the splitting of the silicon–nitrogen bond of SiF2-NH in the SiF2NH(SiH2NH) ring, a molecular model of silicon nitride, on reaction with HF in water (3 further explicit waters, etchant at 1 mol/L, a second alternative to the lowest path found, associative path) was studied in r2SCAN-D4/SMD//B3LYP-D4 (remark: this method missed its lab check; ωB97M-V's Si-N barriers are far below those from measured etch rates), where its Gibbs free energy barrier at 25 °C (largest rise from the reactants or any preceding minimum) equals 53.6 kJ/mol.
Within HSE06 on r2SCAN+rVV10 geometries, polar Pca2₁ HfO2 containing Lu on 6.25% of cation sites together with compensating O-site vacancies on 1.56% of O sites ((001) film at -2% biaxial strain, one quasi-random Hf30Lu2O63 cell, uniform polarization reversal through the tetragonal structure) (remark: not checked against measurements) is found to have a ferroelectric switching barrier of 57.9 meV per formula unit.